DFT results

Crystal & System & Functional & Remark & Result \\
\hline
substitutional Zn on one Si site 3.1 Å below the Si-terminated PtSi(011) surface & cell edges b₀ < a₀ < c₀ & rev-vdW-DF2 & this method missed its lab check on pure metals & substitution energy (Zn taken from solid Zn, Si returned to solid Si) 0.01 eV; segregation energy (from the like site 5.1 Å deep, negative if this site is favored) 0.09 eV \\
Mg in place of one Al atom 4.2 Å below the Al/Ni-terminated NiAl(110) surface & - & rev-vdW-DF2 & this method missed its lab check on pure metals & substitution energy (Mg taken from solid Mg, Al returned to solid Al) 0.86 eV \\
one Ta atom filling a single Co vacancy 4.3 Å beneath the Co/Si-terminated (100) facet of CoSi & - & BEEF-vdW on rescaled rev-vdW-DF2 geometries & the same calculation in rev-vdW-DF2 missed its lab check on pure metals; the clean slab may be magnetic & substitution energy (Ta taken from solid Ta, Co returned to ferromagnetic solid Co) 2.56 eV \\
one tantalum atom substituting for silicon in the uppermost plane of the silicon-terminated (112) face of tetragonal WSi₂ & - & BEEF-vdW on rescaled rev-vdW-DF2 geometries & the same calculation in rev-vdW-DF2 missed its lab check on pure metals & substitution energy (Ta taken from solid Ta, Si returned to solid Si) 1.30 eV; segregation energy (from the like site 4.4 Å deep, negative if this site is favored) -0.27 eV \\
Hf-doped Rh(100) (one substitutional Hf in the topmost layer) & - & rev-vdW-DF2 & this method missed its lab check on pure metals & substitution energy (Hf taken from solid Hf, Rh returned to solid Rh) -2.58 eV; segregation energy (from the like site 3.7 Å deep, negative if this site is favored) -0.29 eV \\
single tungsten solute atom on a substitutional site 2.3 Å below the (111) surface of platinum & - & rev-vdW-DF2 & this method missed its lab check on pure metals & substitution energy (W taken from solid W, Pt returned to solid Pt) -2.09 eV \\
Pt_Si in δ-Ni₂Si(100) (Ni termination, depth 3.5 Å) & cell edges b₀ < a₀ < c₀ & rev-vdW-DF2 & this method missed its lab check on pure metals; the clean slab may be magnetic & substitution energy (Pt taken from solid Pt, Si returned to solid Si) 2.10 eV \\
Ti in place of one Ta atom 1.3 Å below the Al-terminated Al3Ta(110) surface & - & BEEF-vdW on rescaled rev-vdW-DF2 geometries & the same calculation in rev-vdW-DF2 missed its lab check on pure metals & substitution energy (Ti taken from solid Ti, Ta returned to solid Ta) -0.39 eV; segregation energy (from the like site 4.0 Å deep, negative if this site is favored) -0.08 eV \\